Computed values

According to r2SCAN molecular dynamics, the recoil ejection of SiH from the surface of pristine Si(100) in the p(2×2) buckled-dimer reconstruction after an uptake of 3.4 H atoms nm⁻² (COM kick to SiH along the outward normal, E_recoil = 9.649 eV, 3 Si-Si bonds to slab, group's Si at depth 1.39 Å from topmost atom, A_cell = 1.18 nm², T = 0 K, one run) has a vertical displacement of SiH at 6.85 fs of 0.54 angstrom, a vertical displacement of SiH at 14.2 fs of 1.05 angstrom, a vertical displacement of SiH at 22.88 fs of 1.56 angstrom, a vertical displacement of SiH at 32.7 fs of 2.03 angstrom, a vertical displacement of SiH at 44.52 fs of 2.51 angstrom and a vertical displacement of SiH at 59.79 fs of 3.04 angstrom.